Computed values

When Bi$_4$Li$_2$CaBa [Imma, orthorhombic] is calculated with BEEF-vdW, the calculated energy band gap is 0.00 eV.
When GeMoSe$_3$Te [Pm, monoclinic] is calculated with PBEsol+DMFT, the largest long-lived d-shell local moment in the paramagnetic state is 0.232 μ_B, the largest equal-time local magnetic moment of any d shell is 1.802 μ_B and the effective mass enhancement is 1.116.
We ran PBEsol on Pt$_8$Nb$_3$Zr [Immm, orthorhombic] and found that its θ$_D$ from elastic constants is 284.3 K.
We ran PBEsol on SiN2 [Pa-3] (+1.2% biaxial strain in the (001) plane) and found that its electron effective mass is 0.62 m_0.
We ran MACE-MPA-0 (machine-learned potential) on Ir$_6$NbHf$_2$Sc$_3$ [Cmmm, orthorhombic] and found that its formation energy from the elements is -0.87 eV atom⁻¹.
We ran HSE06 on PdNb$_2$ [P4/nmm, tetragonal] and found that its DOS near E$_F$ (about ±0.2 eV) is 0.641 states/eV per atom.
When Pb$_4$Cs$_4$I$_3$Cl$_9$ [Pm, monoclinic] ((100) biaxial strain, ε = +2%) is calculated with r²SCAN, the maximum distance from Pb to its first-shell neighbors is 3.461 Å and the strain along the (100) plane normal is -2.090 %.
We ran LDA on MnCd$_3$Te$_4$ [R3m, rhombohedral] (alternating spin-up and spin-down (0001) planes) and found that its calculated energy band gap is 0.30 eV.
We ran PET-OMat-S (machine-learned potential) on ErCsS$_2$ [P6$_3$/mmc, hexagonal] (remark: not the ground state) and found that its incompressibility is 42 GPa.
We ran TM on V3Te2Se2 [C2/m] (spins ferromagnetic) and found that its DOS near E$_F$ (about ±0.4 eV) is 0.525 states/eV per atom, its spin polarization ratio near the Fermi energy is 10.08 % and its highest spin magnetic moment among all atomic sites is 1.683 μ_B.
When C$_4$H$_3$As$_3$ [Pc, monoclinic] is calculated with r²SCAN+D3(BJ), the formation energy from the elements is 0.56 eV atom⁻¹.
We ran r²SCAN on Ba$_4$Ge [I4/m, tetragonal] and found that its incompressibility is 12 GPa.
When GeI3 [R-3] is calculated with GW (G0W0@r²SCAN), the calculated E$_g$ (direct) is 4.071 eV.
We ran TPSS on Cs2LiFeCl6 [Fm-3m] (remark: not the ground state) and found that its formation energy from the elements is -1.51 eV atom⁻¹.
We ran r²SCAN on Ag$_3$Cu$_3$La$_2$Sr [P-62m, hexagonal] (uniaxial strain ε = -0.8% along [11-20]) and found that its DOS near E$_F$ (about ±0.2 eV) is 0.620 states/eV per atom, its strain energy E$_s$ is 0.174 meV/atom and its uniaxial stress σ (positive in tension) is -0.307 GPa.
When Pb$_3$SnMn$_2$ [Fmm2, orthorhombic] ((001) biaxial strain, ε = +1.2%) is calculated with r²SCAN, the magnetization M is 1.21 μB/atom.